Simulation summary

When H2CuSe2O6 [P21/c] is calculated with PBEsol+DMFT (remark: not the ground state), the largest lasting magnetic moment of any d shell in the paramagnetic regime is 0.921 Bohr magnetons and the largest instantaneous d-electron local moment is 0.969 Bohr magnetons. When In2Ag2AuPd2 [C2/m] is calculated with MACE-MPA-0 (machine-learned potential), the volume per atom is 18.4 A^3/atom.